Zr2Nb3Cr in R-3m | DFT (LDA) | calculated energy gap 0.00 eV
Fe6GaAl5 in Cmmm, spins alternating (001) planes | DFT-PBEsol | calculated energy gap 0.00 eV
monoclinic Mg2AgGaSeO3 in Cm | GW (G0W0@HSE06) | calculated energy gap 2.43 eV
monoclinic Sr2Sn3O8 in C2/m | DFT-HSE06 | calculated energy gap 4.13 eV